Within r²SCAN+rVV10, Hf0.5Zr0.5O2 in the polar orthorhombic Pca2_1 phase (in-plane lattice fixed to the polar phase's (101) plane at 0% biaxial strain, most stable orientation of this phase, one Hf16Zr16O64 special quasirandom structure) is found to have an effective coordination number around Hf of 6.8, a mean bond distance of Hf to its bonded neighbours of 2.133 Å, an effective coordination number around Zr of 6.8, a mean bond distance of Zr to its bonded neighbours of 2.145 Å, an effective coordination number around O of 3.4 and a mean bond distance of O to its bonded neighbours of 2.138 Å. antipolar orthorhombic (Pbca) HfO2 with S on 3.12% of the anion sites (unstrained Hf32O62S2 supercell) was studied in r²SCAN+rVV10, where its effective coordination number around Hf equals 6.7, its mean bond distance of Hf to its bonded neighbours equals 2.142 Å, its effective coordination number around O equals 3.4, its mean bond distance of O to its bonded neighbours equals 2.137 Å, its effective coordination number around S equals 3.6 and its mean bond distance of S to its bonded neighbours equals 2.474 Å.